Task: estimate the DFT (r2SCAN) result for MoTa5 in No. 123.
Answer: density of states within about 0.2 eV of the Fermi level 1.110 states/eV per atom

Q: What does DFT (PBEsol) give for Mg3Cu2 in P-3m1 (on the lattice of Mg3Zn2)?
A: The density of states within about 0.2 eV of the Fermi level is 0.482 states/eV per atom, the Drude plasma energy (mean over directions) is 7.145 eV, the Drude plasma energy (in the basal plane) is 6.995 eV, the Drude plasma energy (along c) is 7.436 eV, the resistivity times mean free path, ρλ (mean over directions) is 8.965 10⁻¹⁶ Ω m² and the resistivity times mean free path, ρλ (in the basal plane) is 9.583 10⁻¹⁶ Ω m².

Q: What does DFT (r2SCAN) give for InSeZr in No. 129?
A: The density of states within about 0.2 eV of the Fermi level is 0.452 states/eV per atom.

Task: estimate the r2SCAN+D4 result for AgLa3 in No. 123.
Answer: density of states within about 0.2 eV of the Fermi level 1.357 states/eV per atom and mean Fermi velocity 3.141 10⁵ m/s

Task: estimate the r2SCAN+rVV10 result for Ti4NbCo5 in P4/mmm.
Answer: density of states within about 0.2 eV of the Fermi level 0.576 states/eV per atom, spin polarisation near the Fermi level 63.14 % and largest spin moment on one atom 1.551 μB

Q: What does MS0 give for La2Ni in No. 140?
A: The density of states within about 0.2 eV of the Fermi level is 1.022 states/eV per atom.

Task: estimate the r2SCAN+rVV10 result for PdGe2 in Pnnm.
Answer: density of states within about 0.2 eV of the Fermi level 0.322 states/eV per atom

Task: estimate the DFT (r2SCAN) result for N3NbZr2 in No. 164.
Answer: density of states within about 0.2 eV of the Fermi level 0.348 states/eV per atom, Drude plasma energy (mean over directions) 7.990 eV, Drude plasma energy (in the basal plane) 8.231 eV, Drude plasma energy (along c) 7.486 eV, resistivity times mean free path, ρλ (mean over directions) 7.164 10⁻¹⁶ Ω m² and resistivity times mean free path, ρλ (in the basal plane) 6.589 10⁻¹⁶ Ω m²

Q: What does hybrid DFT (HSE06) give for Al2GaP3 in No. 71?
A: The density of states within about 0.2 eV of the Fermi level is 0.347 states/eV per atom.

Task: estimate the DFT (PBEsol) result for LuCuNO in P4/mmm.
Answer: density of states within about 0.2 eV of the Fermi level 0.528 states/eV per atom, mean Fermi velocity 3.579 10⁵ m/s, shear modulus (Hill average) 93.52 GPa, Young's modulus (Hill average) 238.9 GPa, elastic constant C11 288.1 GPa and elastic constant C12 100.1 GPa

Task: estimate the DFT (PBEsol) result for In5N4P in No. 160 (at 20 GPa).
Answer: density of states within about 0.2 eV of the Fermi level 0.058 states/eV per atom

Task: estimate the r2SCAN+SOC result for SeTe2Zn3 in No. 71.
Answer: density of states within about 0.2 eV of the Fermi level 0.333 states/eV per atom